Calculated properties

crystal & symmetry & case & theory & remark & result \\
\hline
α-quartz SiO2 & P3221 & Hf on Si's site next to interstitial Cu, charge +2, spin 1/2, about C1 symmetry, nucleus: O with 2 Si at 1.68 Å and 1 Cu at 1.92 Å, 1.92 Å from the atom with the most spin & HSE & - & a_iso(¹⁷O) -30.6 MHz; ¹⁷O anisotropic HFCC A_aniso (A∥ = A_iso + 2A_aniso) -9.30 MHz; electric quadrupole interaction constant eQV_zz/h of O-17 5.29 MHz; EFG asymmetry parameter η 0.50; net spin within the atom's Voronoi cell 0.047 electrons; integrated s spin density inside the atomic PAW sphere 0.004 electrons \\
cubic indium monophosphide & F-43m & interstitial platinum (Pt_i) diffusion, path: the lowest for long-range travel, charge 0 & HSE & the same calculation in r2SCAN missed its lab check & lowest principal value of the migration dipole tensor, P_saddle − ⟨P_ground⟩ with the ground state averaged over its orientations (positive when it dilates the lattice) -4.0 eV; middle eigenvalue of ΔP = P_saddle − ⟨P_ground state⟩, with ⟨ ⟩ the average over orientations (positive for lattice expansion) -3.1 eV; ΔP_max, largest principal elastic dipole of the transition state after subtracting the orientation-averaged ground-state dipole (positive for dilatation of the crystal) 3.9 eV \\
hexagonal boron nitride & - & hydrogen–carbon defect pair (H_i–C_N), at the measured lattice, charge -1, spin 1/2, about C3v symmetry, nucleus: N with 3 B at 1.44 to 1.45 Å, 5.16 Å from the atom with the most spin, mean of 3 alike & PBEsol on HSE06 geometries & this charge is never the stable one & ¹⁴N Fermi contact hyperfine constant 1.13 MHz; axial part b of the ¹⁴N hyperfine interaction (A∥ = a_iso + 2b) 0.11 MHz; ¹⁴N NQCC 0.13 MHz; net spin within the atom's Voronoi cell 0.004 electrons \\
clean AlN(11-20) & - & reaction SiH2Cl2(g) → SiH2Cl* + Cl* (dissociative adsorption; SiH2Cl goes to the N atom and Cl to the Al atom) at two bonded surface atoms (bare Al and bare N), 1.07 nm² cell & r²SCAN+rVV10 & not checked against measurements & energy of adsorption of the unreacted species (exothermic taken as negative) -2.63 eV; reaction energy ΔEr with respect to the isolated reactants -3.03 eV \\
the reaction Ir(C2H4)2(acac)* → Ir(C2H4)2* + acac* on Ir(111) precovered with 11.2 Al per nm² & - & 1.61 nm² cell, acac: acetylacetonate & r²SCAN+rVV10//rev-vdW-DF2 & the same calculation in rev-vdW-DF2 missed its lab check on clean surfaces' barriers; the surface itself rearranges; the search may have missed a lower arrangement of the layer; DFT didn't follow the whole path & apparent activation barrier, referenced to the gas-phase reactant -3.93 eV \\
amorphous Si2N2O & - & reaction Si-N + CH3OH → Si-OCH3 + H-N of one molecule with one Si-N bond, at one 1.73 Å bond picked for a low transition state, with the attacked Si bonded to 1 O and 3 N, and the leaving N to 3 Si at angles of 93° and 156° to the bond & r²SCAN+rVV10 & this method missed its lab check on reaction energies; a learned potential made the glass; the attacked bond doesn't fully break & G(products) − G(reactants) at 25 °C with each gas at 1 bar 0.69 eV; G(products) − G(reactants) at 400 °C with each gas at 1 bar 1.45 eV; G(products) − G(reactants) at 900 °C with each gas at 1 bar 2.43 eV \\
Cl/Si0.5Ge0.5(100)-(2×1) (one Cl per dimer atom) + 6.5 O(ads) per nm² & - & removal of one surface atom as SiCl2(g), 1.23 nm^2 surface supercell & r²SCAN+rVV10 & not checked against measurements; a rebuilt layer, which a real surface needn't reach; an upper bound; one random arrangement of the alloy & ΔE_rem (minimum over sites found, any ligands supplied by the surface) 3.56 eV \\
amorphous ternary oxide containing indium and zinc in a mole ratio of 1 to 2 & - & In atom (bonded to 6 O at 2.14 to 2.30 Å), sample 3, generated by quenching, no defect introduced & r²SCAN with semicore states & such values missed their lab check, which had only other elements; a learned potential made the glass & ¹¹⁵In quadrupolar coupling constant C_Q 236 MHz \\
normal spinel magnesium aluminium oxide & - & ruthenium in an interstitial position (Ru_i) & r²SCAN with HSE06 band edges & a lower state may be missing; less sure for a partly filled d or f shell; a charge may not be stable; the host's gap may be too narrow & (1+/2+) double donor level above the valence band 5.10 eV; (1+/2+) double donor level below the conduction band 2.08 eV; (0/1+) donor level above the valence band 5.17 eV; (0/1+) donor level below the conduction band 2.01 eV \\
InAlP2 (space group P-4m2) in which Mg replaces 6.25% of the Al atoms (6.8×10²⁰ cm⁻³) & - & ordered alloy, neutral dopants in a periodic supercell, undoped r2SCAN lattice parameters, without SOC & TASK on r²SCAN geometries & not checked against measurements & Fermi level depth below the valence band maximum (undoped host, rigid-band approximation, same hole concentration) 0.220 eV; Fermi-level density of states N(EF) for the same number of holes in rigid host bands 6.5e+21 per eV per cm³ \\
otherwise bare β2(2×4)-reconstructed InAs(001) surface & - & reaction AsH3(g) + Cl* → AsH2* + HCl(g) (exchange with a surface group; the molecule's H atom bonds to the surface group's Cl atom, and the rest of the molecule stays on the surface) at a surface In atom at the trench's edge, H on an adjacent As, 2.96 nm² surface cell & r²SCAN+rVV10 & not checked against measurements; the barrier may be largely the molecule's release from another site & energy barrier measured from the adsorbed state 1.41 eV; ETS relative to separated reactants 0.76 eV; activation energy of the reverse reaction starting from the adsorbed products 0.79 eV \\
O_i in a-Ga-Zn-O (Ga:Zn = 1:5) & - & at the position where it settles into a peroxide moiety at charge 0, one O threefold coordinated by Zn at 2.02, 2.03 and 2.10 Å, the other twofold at 1.96 and 2.16 Å & DD-PBE0 & a learned potential made the glass; not checked against measurements, and a related check on crystals missed; a single hole may be bound too weakly; one site in one model; a lower form exists; includes a lasting rearrangement of the glass & defect correlation energy U_eff -0.98 eV \\
third transition state in the aqueous cleavage of the Ge-Ge bond of Ge(GeH3)(OH)2-GeH3 (a cluster model of germanium) by HF2⁻ & - & no further explicit waters, etchant at 1 mol/L, associative path; at this point: 2 H transfers & ωB97M-V/SMD//B3LYP-D4 & - & partial charge on the central Ge from IAO population analysis 1.37 e; IAO partial charge of the leaving germanium atom -0.12 e \\
C6H6-precovered Mo(321) (1.2 C6H6 per nm²) with adsorbed HCOO & - & cell cross-section 1.67 nm^2 & rev-vdW-DF2 & - & closest O(ads)–Mo(surf) contact 2.11 Å; internal O-C bond length of the adsorbate 1.27 Å; internal C-H bond length of the adsorbate 1.10 Å \\
reaction Rh(EtCp)(CO)2* → Rh(EtCp)(CO)* + CO* on Rh(111) precovered with 1.3 (EtCp) per nm² & - & cell cross-section 1.57 nm^2 & harmonic transition-state theory on rev-vdW-DF2 & this method missed its lab check on clean surfaces' barriers; may be too fast, as any rise to the separated fragments isn't counted & log10 of the rate constant of the forward reaction in s⁻¹ at 200 °C 11.7; log10 of the rate constant of the forward reaction in s⁻¹ at 300 °C 11.8; log10 of the rate constant of the forward reaction in s⁻¹ at 400 °C 11.9; log10 of the reactive sticking coefficient at 300 °C, neglecting site blocking by the layer 0.0 \\
Ta & Im-3m & randomly placed Ni atoms on Ta sites, 3.0 per 100 lattice sites & GGA-PBEsol & - & RMS atomic displacement from lattice sites 0.03 Å; greatest principal strain in any simulation cell with respect to the perfect crystal of equal volume, uncertain by ≤2 points 0.2 % \\
β-Si3N4(0001) surface with 6.0 NH2 and 6.0 NH groups per nm² & - & C atom (in C5H4F3O2, which has no bond to the surface; bonded to 3 F and C) of reacted trifluoroacetylacetone (enol) (split into C5H4F3O2 (with no bond to the surface) and H (on N)), coverage = 0.67/nm2 & HSE06 ΔSCF on r²SCAN+rVV10 geometries & not checked against measurements; other products may be lower; less sure, as electrons probably drifted into a level that the hole pulls down & core-level C 1s binding-energy shift (relative to C bonded to 3 F and C in gaseous Htfac) -2.19 eV \\
reaction 22 TiSi(s) + Ti(C6H6)2(g) → 11 TiSi2(s) + 12 TiC(s) + 6 H2(g) & - & - & RPBE//rev-vdW-DF2 & this method missed its lab check, putting depositions too far uphill & reaction energy without zero-point or thermal corrections -2.75 eV; ΔrG at 200 °C, pi = 1 bar for every gas -7.04 eV; ΔrG at 300 °C, pi = 1 bar for every gas -7.62 eV; ΔrG at 400 °C, pi = 1 bar for every gas -8.20 eV \\
O diffusion along the coincidence interface of Mo(110) with Si-terminated 3C-SiC(111) & - & periodic interface cell with 6:5 surface cells, 19.5° between the lattices, SiC strain 2.3% × 0.2% & GGA-PBEsol & the same calculation in r2SCAN missed its lab check; an idealized interface & Em of interstitial O along [-111] 1.51 eV; Em of interstitial O along [1-12] 1.77 eV \\
aqueous conversion of [LaCl2(OH)(H2O)4] (distorted pentagonal bipyramidal, singlet) to [LaCl2(OH)(H2O)6] (tricapped trigonal prismatic, singlet) & - & equation balanced using liquid H2O & LC-ωPBE-D3(BJ)/SMD//B3LYP-D4 with no outer waters & not checked against measurements & standard Gibbs free energy change at 25 °C 20.4 kJ mol⁻¹ \\
amorphous HfO2 after 2.5 per nm² O-to-2 Cl replacements on the bare surface & - & recoil ejection of HfCl from the surface, outward-normal kick to the whole HfCl group incl. shared ligands, 3 Hf-O, 3 Hf-Cl and 1 Cl-Hf bonds to the surface, Hf 3.63 Å below the highest atom, 1.19 nm² cell, 0 K & RPBE on r²SCAN geometries & not checked against measurements; a learned potential made the glass & unrelaxed removal energy of neutral HfCl (all atoms fixed) 16.76 eV \\
diamond(111), with one H on each top C atom, after replacing 13.7 H per nm² by Cl & - & reaction H(surface) + 1/2 Cl2(g) → Cl(surface) + 1/2 H2(g), 0.88 nm² cell & rev-vdW-DF2//r²SCAN+rVV10 & r2SCAN+rVV10 missed its lab check on metals; this coverage is unstable against its neighbours, or a lower structure was missed & integral reaction energy at this coverage, averaged from zero coverage 1.17 eV \\
otherwise H-terminated Si(001)-(2×1) with rebonded SB steps & - & reaction SiH2CH3* + H* → SiH2* + CH4(g) (elimination from an adsorbed fragment; the group's CH3 leaves with the other site's H) at two neighbouring rebonded atoms at a step's foot (Si-SiH2CH3 and Si-H), periodic surface cell, 4.73 nm² & HSE06-D3(BJ)//r²SCAN+rVV10 & not checked against measurements & reaction energy to the separated products at the best site found 0.99 eV \\
adsorbed CH2C(C)O on the Al/Cu-terminated (001) facet of the η2 phase of CuAl (lattice parameters a > c > b) & - & - & rev-vdW-DF2 & - & closest C(ads)–Al(surf) contact 1.93 Å; closest C(ads)–Cu(surf) contact 1.96 Å; closest O(ads)–Al(surf) contact 1.81 Å; length of the longest C-C bond within the adsorbed species 1.44 Å; internal C-H bond length of the adsorbate 1.09 Å; internal C-O bond length of the adsorbate 1.34 Å \\
gaseous La(OH)2 & - & name: dihydroxolanthanum & G0W0@ωB97X-D3(BJ)//ωB97X-D3(BJ) & not checked against measurements & electron binding energy of occupied level 7, numbered downward from the highest with degenerate levels taken together 25.4 eV; electron binding energy of occupied level 8, numbered downward from the highest with degenerate levels taken together 25.6 eV; electron binding energy of occupied level 9, numbered downward from the highest with degenerate levels taken together 29.6 eV \\
reaction Ru(C2H5)Cp(CO)2* → Ru(C2H5)Cp(CO)* + CO* on Ru(10-15) precovered with 11.8 H per nm² & - & cell cross-section 1.69 nm^2 & RPBE//rev-vdW-DF2 & the saddle has no imaginary mode on a rigid slab; the reactant is unbound in this method, so this means little & energy barrier for the surface reaction from the adsorbed initial state 0.21 eV \\
amorphous InGaZnO_x (In/Ga/Zn molar ratio 4/1/1) & - & In atom (bonded to 6 O; 3.58 Å from the defect) at an O vacancy (charge +2; the missing O was bonded to 3 In and 1 Ga; nearest metals Ga at 2.3 Å, In at 2.6 Å, In at 2.6 Å, In at 2.6 Å and Zn at 2.7 Å) & r²SCAN & such values missed their lab check, which had only other elements; a learned potential made the glass & ¹¹⁵In quadrupolar coupling constant C_Q 221 MHz; EFG asymmetry parameter η 0.44 \\
bare Pt(111) surface & - & ordered monolayer of the phosphonic acid C8H19O3P (R-PO(OH)2 → RPO3* + H2, R = octyl), areal density 4.28 nm⁻², 2-molecule supercell & optB88-vdW on rev-vdW-DF2 geometries & not checked against measurements; noisy by about 0.05 eV & work function of the unfunctionalized surface 6.00 eV \\
a single Sn adatom on W(110) & - & - & r²SCAN+rVV10 & - & d(ad–W), shortest, most stable site 2.75 Å; vertical distance above the outermost atom of the clean surface, at the minimum-energy site 2.20 Å; net atomic charge from Bader analysis at the most stable site -0.05 e; Hirshfeld spin moment (absolute value) of the adsorbed atom at its global-minimum adsorption site 0.00 μ_B \\
amorphous ternary oxide containing indium and zinc in a mole ratio of 1 to 5 & - & O atom (bonded to 1 In and 3 Zn; 3.93 Å from the defect) at an O vacancy holding one H (charge -1; as H on metal; the missing O was bonded to 2 In and 2 Zn; nearest metals Zn at 1.8 Å, Zn at 2.0 Å, In at 2.3 Å, In at 2.7 Å and Zn at 3.4 Å) & LAK on r²SCAN geometries & such values missed their lab check; a learned potential made the glass; it may ionize in a larger cell; metals trap two of the electrons, and in HSE06 such forms are almost never as stable as charge +1 & ¹⁷O NMR quadrupolar coupling parameter C_Q 1.42 MHz \\
copper & Fm-3m & I adatom on the (111) surface, I* on the hcp site in the middle of the terrace (CN = 3 to terrace Cu), one adsorbate per 7.6 Å step length, non-reconstructed (332) vicinal slab, 11.7 Å terraces, close-packed B-step with a triangular microfacet & GGA-PBEsol & converged only to about 0.04 eV & ΔΦ relative to the clean surface -0.15 eV \\
amorphous ternary oxide containing indium and gallium in a mole ratio of 1 to 1 & - & O atom (neighbours Ga at 1.85 Å (which has 4 O), In at 2.10 Å (5 O), In at 2.18 Å (6 O); 3.98 Å from the defect) at an O vacancy (charge +2; the missing O was bonded to 3 Ga; nearest metals Ga at 2.0 Å, Ga at 2.2 Å, Ga at 2.3 Å, Ga at 3.2 Å and In at 3.5 Å), 1 eV line broadening, absolute energy scale set by the measured peak of ZnO & LAK with a full core hole on r²SCAN geometries & not checked against measurements; a learned potential made the glass & σ_peak (O K-edge absorption, 1st of 3 peaks) 0.95 Mb; O K-edge XAS peak cross-section (peak 2 of 3) 0.84 Mb; σ_peak (O K-edge XAS, peak 3 of 3) 0.43 Mb \\